Computed values

When Ir$_4$Pt$_2$Al$_3$Co$_3$ (space group I4/mmm) is calculated with r2SCAN-L (remark: doubtful: it includes the strain energy of another functional's geometry), the energy of mixing from Ir2PtAl3 and Ir2PtCo3 in the P4/mmm structure is 13.42 meV/atom.

We ran GGA-PBEsol on Ir$_4$Pt$_2$AlCo$_5$ (space group I4/mmm) (remark: doubtful) and found that its energy of mixing from Ir2PtAl3 and Ir2PtCo3 in the P4/mmm structure is 35.77 meV/atom, its Poisson's ratio (Hill average) is 0.277, its longitudinal speed of sound in a polycrystal is 5.259 km/s, its transverse speed of sound in a polycrystal is 2.919 km/s and its elastic Debye temperature is 414.9 K.